DFT-r2SCAN gives an O atom (bonded to 2 In, 1 Ga and 1 Zn; 3.35 Å from the defect) at an O vacancy (charge 0; the missing O was bonded to 1 In and 2 Ga; nearest metals In at 1.6 Å, Ga at 1.6 Å, Ga at 2.5 Å, Ga at 3.3 Å and Ga at 3.6 Å) in low-density amorphous InGaZnO4 (4.75 g/cm³) (remark: such values missed their lab check; a learned potential made the glass; includes a lasting rearrangement of the glass) a C_Q (e²qQ/h) of ¹⁷O of 2.65 MHz and an asymmetry parameter η of the electric field gradient tensor of 0.13.